Calculated properties

Crystal & Symmetry & Case & Functional & Remark & Result \\
\hline
vacancy-ordered double perovskite Cs2HfBr6 & - & initial space group I4/m & HSE06 & - & calculated Eg 4.4 eV \\
Ca10MgCd & I4/mmm & - & PBEsol & - & volume per atom 37 A^3/atom \\
LaBiRuAlO6 & R3 & external pressure of 3 GPa & SevenNet-0 (machine-learned potential) & - & min. optical phonon freq. at Γ (imag. as negative) 96.40 cm⁻¹ \\
Fe3PbSn2 & P6/mmm & - & MACE-MPA-0 (machine-learned potential) & not the ground state & C44 49.19 GPa; Poisson's ratio (Voigt–Reuss–Hill average) 0.288; longitudinal acoustic velocity (polycrystalline average) 4.297 km s⁻¹; aggregate shear-wave velocity VS 2.346 km s⁻¹; θD^el 294.6 K \\
Pd2In3 & P-3m1 & ε_[0001] = +1.2%, uniaxial & r2SCAN+SOC & - & density of electronic states g(E) within roughly 0.2 eV on either side of the Fermi level 0.276 states/eV per atom; σ (uniaxial, tension positive) 1.571 GPa \\
ordered In0.2Ga0.8Bi & I-4m2 & - & HSE06 & - & volume per atom 33 A^3/atom \\
LaFBrI & R3m & - & HSE06+D3 & - & calculated min. direct gap 4.123 eV \\
ordered Cd0.5Hg0.25Zn0.25Te & P3m1 & - & HISS & - & C13 28.24 GPa; C33 85.05 GPa; C44 15.16 GPa; Poisson's ratio (Voigt–Reuss–Hill average) 0.325; longitudinal acoustic velocity (polycrystalline average) 3.307 km s⁻¹; aggregate shear-wave velocity VS 1.685 km s⁻¹ \\
La3BiS3 & C2/m & - & HISS & - & volume per atom 34 A^3/atom \\
NiO & R-3m & ε_[11-20] = -1.5%, uniaxial & DD-PBE0 & - & magnetic moment per atom 0.0 μB/atom \\
Cs2CaCl4 & I4/mmm & - & HSE06 & - & calculated min. direct gap 6.461 eV \\
BaS3 & Aea2 & ε_[010] = -1.2%, uniaxial & r²SCAN & - & strain energy 0.347 meV/atom; σ (uniaxial, tension positive) -0.304 GPa \\